Calculated properties

compound & case & theory & remark & thermochemical onset at 0 K [eV] \\
\hline
process e⁻ + C6F12O → CF3CFC(O)CF2CF3⁻ + CF3 (DEA, gas phase) & parent molecule: perfluoro(2-methyl-3-pentanone) & PBE0-D3(BJ)//ωB97X-D3(BJ) & not checked against measurements & -0.15 \\
gas-phase dissociative electron attachment e⁻ + AlMe2(vinyl) → AlMe2 + C2H3⁻ & - & CCSD(T)//ωB97X-D3(BJ) & not checked against measurements & 3.28 \\
gas-phase ion-pair formation e⁻ + GaMe2(SiH3) → GaMe2⁺ + SiH3⁻ + e⁻ & - & ωB97M-V//ωB97X-D3(BJ) & not checked against measurements & 7.40 \\
gas-phase dissociative ionization e⁻ + Nb(O)Me3 → Nb(O)Me2 + CH3⁺ + 2 e⁻ & - & r²SCAN-D4//ωB97X-D3(BJ) & not checked against measurements & 13.10 \\